Simulation summary

Compound, Case, Theory, Remark, Energy change on moving the solute from a substitutional site in bulk Cu to the segregation site [eV]
Ni at the Σ7 (321)[-111] symmetric tilt grain boundary in fcc Cu, "substituting for Cu 3.5 Å from the boundary plane, one solute atom per 0.96 nm²", DFT (r2SCAN), this method missed its lab check, 0.05